Computed values

Calculations on the reaction O-H* + AsCl3 → O-AsCl2* + HCl (first ligand exchange) on α-Al2O3(0001) hydroxylated to 15.3 bridging OH/nm² (1.37 nm² cell) with r2SCAN+rVV10 (remark: not checked against measurements) yield an E(pre-reaction complex) − E(surface) − E(gas-phase reactant) of -0.82 eV, a reaction energy with reactants and products at infinite separation of -0.31 eV, an energy of the adsorbed products relative to the separated reactants, prior to desorption of -0.88 eV and an energy of desorption of the volatile reaction product of 0.58 eV.